We ran r²SCAN-D4//ωB97X-D3(BJ) on dissociative electron attachment to gas-phase MnOF$_2$ yielding MnF$_2$⁻ + O (remark: not checked against measurements) and found that its 0 K thermochemical threshold energy is 2.53 eV.

When the gas-phase dissociative electron attachment e⁻ + SiPh(OMe) → SiPh⁻ + OCH3 is calculated with ωB97M-V//ωB97X-D3(BJ) (remark: not checked against measurements), the 0 K thermochemical threshold energy is 3.59 eV.

When the gas-phase ion-pair formation e⁻ + Zr(NH2)2(NMe2) → Zr(NH2)(NMe2)⁺ + NH2⁻ + e⁻ is calculated with ωB97M-V//ωB97X-D3(BJ) (remark: not checked against measurements), the 0 K thermochemical threshold energy is 9.48 eV.

When the dipolar dissociation (DD) channel e⁻ + S(NH$_2$)$_2$ → [NH$_2$]⁻ + [H$_2$NS]⁺ + e⁻ (gas phase) is calculated with r²SCAN-D4//ωB97X-D3(BJ) (remark: not checked against measurements), the 0 K thermochemical threshold energy is 10.72 eV.

When the gas-phase dissociative electron attachment e⁻ + IrH(chd) → Ir(chd)⁻ + H (chd: 1,3-cyclohexadiene) is calculated with B2GP-PLYP-D3(BJ)//ωB97X-D3(BJ) (remark: not checked against measurements), the 0 K thermochemical threshold energy is 3.08 eV.

We ran ωB97M-V//ωB97X-D3(BJ) on the gas-phase dissociative electron attachment e⁻ + AlCl2(Me-amd) → AlCl2⁻ + Me-amd (Me-amd: N,N'-dimethylacetamidinato) (remark: not checked against measurements) and found that its 0 K thermochemical threshold energy is 2.95 eV.

When the gas-phase dissociative ionization e⁻ + InMe2I → InMe2 + I⁺ + 2 e⁻ is calculated with CCSD(T)//ωB97X-D3(BJ) (remark: not checked against measurements), the 0 K thermochemical threshold energy is 13.41 eV.

When the gas-phase ion-pair formation e⁻ + phenol → C6H5O⁺ (SMILES Oc1[c]cccc1) + H⁻ + e⁻ is calculated with ωB97M-V//ωB97X-D3(BJ) (remark: not checked against measurements), the 0 K thermochemical threshold energy is 12.48 eV.

When the ionizing collision of an electron with a free PHBr molecule producing PH + Br⁺ + 2e is calculated with ωB97M-V//ωB97X-D3(BJ) (remark: not checked against measurements), the 0 K thermochemical threshold energy is 14.44 eV.

We ran CCSD(T)//ωB97X-D3(BJ) on the gas-phase ion-pair formation e⁻ + CuMe → Cu⁺ + CH3⁻ + e⁻ (remark: not checked against measurements) and found that its 0 K thermochemical threshold energy is 10.18 eV.

When the gas-phase dissociative ionization e⁻ + GaMe3(PMe3) → GaMe3⁺ + PMe3 + 2 e⁻ is calculated with B2GP-PLYP-D3(BJ)//ωB97X-D3(BJ) (remark: not checked against measurements), the 0 K thermochemical threshold energy is 9.35 eV.

We ran r²SCAN-D4//ωB97X-D3(BJ) on the gas-phase dissociative ionization e⁻ + SiH3(CH2tBu) → SiH3⁺ + CH2tBu + 2 e⁻ (remark: not checked against measurements) and found that its 0 K thermochemical threshold energy is 11.62 eV.

When dissociative electron capture by gaseous AlCl₃(OH₂) to form atomic chlorine and AlCl₂(OH₂)⁻ (a loose cluster of fragments) is calculated with r²SCAN-D4//ωB97X-D3(BJ) (remark: not checked against measurements), the 0 K thermochemical threshold energy is 3.46 eV.

When the gas-phase dissociative ionization e⁻ + GaMe(O2CH) → GaMe⁺ + O2CH + 2 e⁻ is calculated with B2GP-PLYP-D3(BJ)//ωB97X-D3(BJ) (remark: not checked against measurements), the 0 K thermochemical threshold energy is 11.10 eV.

When the gas-phase dissociative ionization e⁻ + Ta(NtBu)H2 → TaH2 + NtBu⁺ (rearranged) + 2 e⁻ is calculated with CCSD(T)//ωB97X-D3(BJ) (remark: not checked against measurements; a ground state's spin is unsure), the 0 K thermochemical threshold energy is 12.74 eV.

We ran r²SCAN-D4//ωB97X-D3(BJ) on the gas-phase dissociative electron attachment e⁻ + AlMe2(O2CH) → AlMe(O2CH)⁻ (rearranged) + CH3 (remark: not checked against measurements) and found that its 0 K thermochemical threshold energy is 2.51 eV.

We ran r²SCAN-D4//ωB97X-D3(BJ) on the gas-phase dissociative electron attachment e⁻ + MoCl3(OiPr) → MoCl3⁻ + OiPr (remark: not checked against measurements) and found that its 0 K thermochemical threshold energy is 1.18 eV.

We ran CCSD(T)//ωB97X-D3(BJ) on the gas-phase dissociative electron attachment e⁻ + AlMe(OEt) → Al(OEt) + CH3⁻ (remark: not checked against measurements) and found that its 0 K thermochemical threshold energy is 1.28 eV.

We ran r²SCAN-D4//ωB97X-D3(BJ) on the electron-induced fragmentation of gas-phase SrI into I⁺, a neutral strontium atom and 2 outgoing electrons (remark: not checked against measurements; the neutral has a lower form) and found that its 0 K thermochemical threshold energy is 13.62 eV.

We ran B2GP-PLYP-D3(BJ)//ωB97X-D3(BJ) on the Mo⁺ + O$_2$CH + 2e⁻ product channel in the electron ionization of gas-phase Mo(O$_2$CH) (remark: not checked against measurements) and found that its 0 K thermochemical threshold energy is 10.90 eV.

We ran PBE0-D3(BJ)//ωB97X-D3(BJ) on the gas-phase dissociative electron attachment e⁻ + SiF(OMe) → Si(OMe) + F⁻ (remark: not checked against measurements) and found that its 0 K thermochemical threshold energy is 3.08 eV.

When the ionizing collision of an electron with a free GeCl$_3$(NH$_2$) molecule producing GeCl$_2$(NH$_2$) + Cl⁺ + 2e is calculated with ωB97M-V//ωB97X-D3(BJ) (remark: not checked against measurements), the 0 K thermochemical threshold energy is 16.84 eV.

We ran CCSD(T)//ωB97X-D3(BJ) on the gas-phase dissociative ionization e⁻ + SnMe(OH)3 → Sn(OH)3⁺ + CH3 + 2 e⁻ (remark: not checked against measurements) and found that its 0 K thermochemical threshold energy is 11.02 eV.

When dissociative electron ionisation of isolated ZrH$_3$(SH) (products: ZrH$_3$, SH⁺, 2 e⁻) is calculated with r²SCAN-D4//ωB97X-D3(BJ) (remark: not checked against measurements), the 0 K thermochemical threshold energy is 14.38 eV.

We ran r²SCAN-D4//ωB97X-D3(BJ) on dissociative electron ionisation of isolated Ni(CO)$_2$(PF$_3$) (products: Ni(CO)$_2$, PF$_3$⁺, 2 e⁻) (remark: not checked against measurements) and found that its 0 K thermochemical threshold energy is 12.51 eV.

We ran PBE0-D3(BJ)//ωB97X-D3(BJ) on the gas-phase dissociative ionization e⁻ + BMe2(NHMe) → BMe2⁺ + NHMe + 2 e⁻ (remark: not checked against measurements) and found that its 0 K thermochemical threshold energy is 11.48 eV.

When the ionizing collision of an electron with a free ZrCl$_2$Br$_2$ molecule producing ZrClBr$_2$ + Cl⁺ + 2e is calculated with CCSD(T)//ωB97X-D3(BJ) (remark: not checked against measurements), the 0 K thermochemical threshold energy is 17.77 eV.

We ran B2GP-PLYP-D3(BJ)//ωB97X-D3(BJ) on the GeBr$_2$ + I⁻ channel of DEA to gaseous GeBr$_2$I (remark: not checked against measurements) and found that its 0 K thermochemical threshold energy is -1.98 eV.

When the reaction AsO(OH)(g) + e⁻ → AsO(g) + OH⁻(g) is calculated with ωB97M-V//ωB97X-D3(BJ) (remark: not checked against measurements), the 0 K thermochemical threshold energy is 2.24 eV.

When the gas-phase dissociative electron attachment e⁻ + AsH2(NH2) → AsH(NH2)⁻ + H is calculated with B2GP-PLYP-D3(BJ)//ωB97X-D3(BJ) (remark: not checked against measurements), the 0 K thermochemical threshold energy is 2.09 eV.

We ran r²SCAN-D4//ωB97X-D3(BJ) on the gas-phase ion-pair formation e⁻ + V(NEtMe) → V⁻ + NEtMe⁺ (rearranged) + e⁻ (remark: not checked against measurements) and found that its 0 K thermochemical threshold energy is 7.93 eV.

We ran B2GP-PLYP-D3(BJ)//ωB97X-D3(BJ) on the gas-phase dissociative electron attachment e⁻ + IrMe(CO)4 → Ir(CO)4⁻ + CH3 (remark: not checked against measurements) and found that its 0 K thermochemical threshold energy is -0.80 eV.